Simulation summary

With r2SCAN, we obtain for Sc on Hf's site next to a vacancy of O in HfZrO4 (space group Pc) (on the O site with 2 Hf + 2 Zr neighbours at a mean 2.19 Å, net spin 1 μB at charge -2 and 0 μB at charge -3, in a metastable form at charge -3) (remark: the pair isn't bound at some charges; one charge would lose its carrier to a band; such energies were too low in their lab check) a vertical photoionization energy (electron release from charge -3) of 0.38 eV. With HISS, we obtain for a Li–Sr defect pair (Li(i)–Sr(Hf)) in monoclinic HfO2 (space group P2_1/c) (net spin moment: 0 μB for charge +1, 1 μB for charge 0) (remark: one charge is never the lowest (negative U); the host also self-traps holes; such values missed their lab check) a vertical photoionization energy (hole release from charge +1) of 6.47 eV. With HISS, we obtain for the Al self-interstitial (Al(i)) in alpha-Al2O3 (net spin moment: 0 μB for charge +3, 1 μB for charge +2) (remark: one charge is never the lowest (negative U); such values missed their lab check) a vertical photoionization energy (electron release from charge +2) of 5.11 eV and a vertical emission energy if radiative (hole capture at charge +2) of 4.34 eV. Calculations on Al on Si's site next to a vacancy of O in alpha-quartz SiO2 (space group P3221) (net spin 0 μB at charge +1 and 1 μB at charge 0, in a metastable form at charge 0) with r2SCAN (remark: one charge is never the lowest (negative U); such energies were too low in their lab check) yield a vertical photoionization energy (electron release from charge 0) of 3.55 eV and a vertical emission energy if radiative (hole capture at charge 0) of 3.06 eV.